Simulation summary

According to rev-vdW-DF2, the band of the torsion of OH bonded to B (mixed with the torsion of OH bonded to Si; the higher in wavenumber of 2 such; one mode per cell) at the reacting site before the step B-O-H* + Hf(NMe2)4 → B-O-Hf(NMe2)3* + HNMe2 (earlier: BCl3 binds at O-H and loses Cl as HCl, then H2O replaces the grafted group's Cl with OH, releasing HCl (twice)) on (101)-oriented alpha-cristobalite SiO₂ with 4.9 Q3 Si-OH surface sites per nm² (cell area 1.6 nm²) (remark: not checked against measurements) has an infrared intensity (per cell, field normal to the surface) of 0.2 km/mol.